Computed values

Cu2SiSe3 (space group Cc) by revPBE0 => calculated band gap 2.23 eV
Zn2Co2Cr (space group I4/mmm, #139), neutral Zn vacancy defect (v_Zn), 25-atom supercell by r²SCAN => mean outward shift of the defect site's first shell of neighbours -0.035 Å, largest shift of a host atom 0.077 Å
InAuHf (space group I4/mmm, #139), neutral In vacancy defect (v_In), 30-atom supercell by SG4 => density of states within about 0.4 eV of the Fermi level 0.450 states/eV per atom
Al4GaBP6 (space group P1, #1), neutral P vacancy defect (v_P) (site 4 of 6), 24-atom supercell by r²SCAN => mean outward shift of the defect site's first shell of neighbours -0.216 Å, largest shift of a host atom 0.308 Å